First-principles data

At the LAK on r2SCAN geometries level, an O atom (bonded to 2 Ga and 1 Zn; 2.78 Å from the defect) at interstitial H (charge -1; as H on metal; nearest metals Ga at 1.6 Å, Zn at 1.7 Å, Zn at 2.8 Å, Ga at 3.1 Å and Zn at 3.4 Å) in Ga-Zn-O in the amorphous phase (Ga:Zn at. ratio 1:2) (remark: such values missed their lab check; a learned potential made the glass; usually not the lowest form at this charge; includes a lasting rearrangement of the glass) shows a NQCC C_Q for ¹⁷O of 4.65 MHz. According to ωB97M-V//ωB97X-D3(BJ), the gas-phase protolysis Ta(OH)3Cl2 + H2O → Ta(OH)4Cl + HCl has a transmission coefficient κ (Eckart tunneling, highest TS, 100 °C) of 1, a transmission coefficient κ (Eckart tunneling, highest TS, 200 °C) of 1, a transmission coefficient κ (Eckart tunneling, highest TS, 300 °C) of 1 and a transmission coefficient κ (Eckart tunneling, highest TS, 400 °C) of 1. At the DFT-HSE06 level, the P_Si-Mg_Si complex in 4H-carborundum (ground-state configuration in each charge state) (remark: not checked against measurements) shows a thermodynamic transition level ε(+1/0) relative to the valence band maximum at a hydrostatic volumetric strain of -1.5% of 0.345 eV, a thermodynamic transition level ε(+1/0) relative to the valence band maximum at a hydrostatic volumetric strain of +1.5% of 0.345 eV, a thermodynamic transition level ε(+1/0) relative to the valence band maximum under -2% biaxial strain in the (001) plane of 0.259 eV, a thermodynamic transition level ε(+1/0) relative to the valence band maximum under +2% biaxial strain in the (001) plane of 0.325 eV, a thermodynamic transition level (+1/0) relative to the valence band maximum, uniaxial stress along [100] giving -1% strain, energetically preferred orientation of 0.268 eV and a thermodynamic transition level (+1/0) relative to the valence band maximum, uniaxial stress along [100] giving +1% strain, energetically preferred orientation of 0.317 eV. At the r2SCAN on HSE06 geometries level, a Ru_In center in bixbyite diindium trioxide (charge +1, spin 1, on the In site with 6 O at a mean 2.18 Å, about Ci symmetry, nucleus: Ru with 6 O at 1.97 to 2.05 Å, part of the defect and with the most spin) shows a spin-up minus spin-down electron count in the atom's Voronoi cell of 1.553 electrons. According to r2SCAN+rVV10, the band of the skeletal bend at CH bonded to two C (the higher in wavenumber of 2 such; one mode per cell) at the reacting site after the step Si-H* + CoCp2 → Si-C5H5* + CoH(C5H5) on Si(100)-(2×1):H with one H bonded to each Si of every dimer (in-plane cell area of 1.2 nm²) (remark: the product may have lower forms) has a relative contribution of the named vibration to the band of 75 %. According to harmonic transition-state theory on RPBE//rev-vdW-DF2, the reaction Cu(hfac)(vtms)* → Cu(CF3C(O)CC(CF3)O)(vtms)* + H* on Al-terminated θ-CuAl2(001) precovered with 5.5 C2H5 per nm² (1.83 nm² cell, hfac: hexafluoroacetylacetonate, vtms: vinyltrimethylsilane, SiC5H12) (remark: the surface itself rearranges; it may split as it lands; the layer rearranges into a higher form than its reference, and a lower one may exist; may be too fast, as any rise to the separated fragments isn't counted; the reactant is unbound in this method, so this means little) has a lg(k_fwd/s⁻¹) at 200 °C of -52.9, a lg(k_fwd/s⁻¹) at 300 °C of -41.8 and a lg(k_fwd/s⁻¹) at 400 °C of -34.0. According to LAK on r2SCAN geometries, an O atom (bonded to 3 In; 2.72 Å from the defect) at interstitial H (charge -1; as H on metal; nearest metals In at 1.9 Å, In at 1.9 Å, In at 2.4 Å, In at 3.1 Å and In at 3.2 Å) in In-Ga-O in the amorphous phase (In:Ga at. ratio 3:1) (remark: such values missed their lab check; a learned potential made the glass; usually not the lowest form at this charge) has a NQCC C_Q for ¹⁷O of 5.71 MHz. At the DFT (LDA) level, polar orthorhombic (Pca21) ZrO2 (clamped to the polar phase's (101) plane at +2% biaxial strain, in its own lowest orientation) (remark: not checked against measurements) shows an energy referenced to the polar Pca21 film of 0.0 meV per formula unit. At the HSE06 on r2SCAN geometries level, an In atom (bonded to 5 O; to 6 O without the defect; 3.93 Å from the defect) at an O vacancy with one H 2.2 Å away (charge -1; as H on metal; the missing O was bonded to 1 In, 1 Ga and 1 Zn; the metals nearest to the vacant site are In at 1.6 Å, Ga at 1.7 Å, Zn at 2.5 Å, Zn at 2.7 Å and Ga at 3.7 Å) in amorphous form of InGaZnO4 (remark: such values missed their lab check, which had only other elements; a learned potential made the glass; metals trap two of the electrons, and in HSE06 such forms are almost never as stable as charge +1) shows a ¹¹⁵In quadrupolar coupling constant C_Q of 167 MHz. According to DFT-r2SCAN, BP (F-43m) with Sn on 6.25% of the B sites (2.7×10²¹ cm⁻³) (periodic array of neutral dopants, at the undoped r2SCAN lattice, no spin-orbit coupling) (remark: the same calculation in HSE06 missed its lab check; the Fermi level is uncertain) has a Fermi level position above the VBM of 1.604 eV. According to DFT-HSE06, the P_Si-Mg_Si complex in α-quartz silicon(IV) oxide in P3_221, #154 (overall spin moment 1 μB when the defect charge is 0, 0 μB when it is -1) has an acceptor ionization energy (-1/0) of 2.21 eV and a (-1/0) defect level below the bottom of the conduction band of 5.61 eV. According to HSE06 ΔSCF on r2SCAN+rVV10 geometries, a Cl atom (in CH3AlCl; bonded to Al, and to La of the surface; accepting 2 H bonds from O) of the adsorbed product of the step O-H* + AlMe2Cl → O-AlMeCl* + CH4 on (0001) face of hexagonal-phase La2O3 after hydroxylation, with OH at an areal density of 10.0 nm⁻² (surface concentration Γ = 0.83 nm⁻²) (remark: its lab check passed, but had no case like this; one of several forms of this termination; the surface is metastable, as it has a lower form; the product may have lower forms; a little less sure, as it converged slowly) has a BE(Cl 2p3/2) relative to E_vac of the surface prior to adsorption (single-line experimental calibration) of 202.95 eV.